First-principles data

## Mg2Ni2Ta2O9 (magnesium nickel tantalum oxide) (space group #158)
r²SCAN+U results
magnetic moment: 0.0 μB/atom